DFT results

IBr3 (P-1) (at 1 GPa) was studied in DFT (LDA), where its computed band gap equals 0.6 eV. hexagonal Cs3AuO (P63/mmc) was studied in DD-r2SCANH, where its computed band gap equals 3.2 eV. tetragonal Zr5Mo2 (I4/mmm) was studied in LAK, where its computed band gap equals 0.0 eV. white tin (Sn) (uniaxially strained by -3% along [110]) was studied in DFT (r2SCAN), where its computed band gap equals 0.0 eV. When unstrained Sn (I41/amd) is measured, the band gap is 0 eV (a metal, no gap). Within HSEsol, tetragonal Mg5Se2Te3 (I-4m2) (uniaxially strained by -1.6% along [001]) is found to have a computed band gap of 3.0 eV. Cu2FeSiSe4 (Fmm2) was studied in DFT-PBEsol (remark: doubtful: the gap is so narrow that the bands may be crossed or inverted), where its computed band gap equals 0.1 eV. orthorhombic Cs4Br3I (Cmmm) was studied in GW (G₀W₀@HSE06), where its computed band gap equals 6.4 eV. Within DFT (LDA), tetragonal Zn5Ga2S8 (I-4m2) is found to have a computed band gap of 1.6 eV. rhombohedral Zr3BN (R32) (at the lattice parameters of Zr3CN) was studied in hybrid DFT (HSE06), where its computed band gap equals 0.0 eV. monoclinic MgCdZn2TeSe3 (Cm) was studied in hybrid DFT (HSE06), where its computed band gap equals 2.2 eV. NbMo2AlC2 (P63/mmc) was studied in DFT-PBEsol, where its computed band gap equals 0.0 eV. Within LC-ωPBE, Cd2HfSnO6 (R3) (+3% biaxial strain in the (0001) plane, other dimensions held) is found to have a computed band gap of 8.6 eV.